| Crystal | Symmetry | Functional | ρ [g/cc] | Energy above the convex hull of competing phases [meV atom⁻¹] | Cohesive energy (E_coh) [eV per atom] |
|---|---|---|---|---|---|
| RbGaS2 | C2/c | r2SCAN+rVV10 | 3.28 | 54 | 3.71 |